Crystal & Space group & Case & Method & Remark & Result \\
\hline
Hf2Ge & I4/mcm & Ga substituting for Ge, 1 in 8 & hybrid DFT (HSE06) & - & substitution energy E_sub 0.7 eV \\
BaCu2Al & R-3m & (10-10) surface, 3.7 Å film & hybrid DFT (HSE06) & doubtful: it includes the strain energy of another functional's geometry & surface energy per unit area 1.0 J/m2 \\
Ga8As5Sb3 & P-4 & neutral Ga-on-Sb antisite defect (site 1 of 2), 32-atom cell, from the pure elements & DFT (r2SCAN) & doubtful & formation energy E_f 1.5 eV \\
In2Ga2B4As5P3 & P1 & - & MACE-MPA-0+D3(BJ) (machine-learned potential) & - & formation energy from the elements 0.0 eV atom⁻¹ \\
Zr3PdAu2Zn3 & P-62m & - & MACE-MPA-0 (machine-learned potential) & - & formation energy from the elements -0.5 eV atom⁻¹ \\
(0001) VRh3 surface & P6_3/mmc & 10.7 Å film & DFT (PBEsol) & - & surface energy per unit area 2.7 J/m2 \\
γ-trititanium pentaoxide & - & Ge at the O position (site 1 of 3), 1 in 20 & DFT (r2SCAN) & doubtful: the average over energy may be far from the value at the Fermi level itself, and can even change the other way & electronic DOS in a window of about ±0.4 eV centered on the Fermi energy 0.610 states/eV per atom \\
MnNiF6 & R-3 & - & r2SCAN+rVV10 & - & CBM effective mass 4.24 m_e \\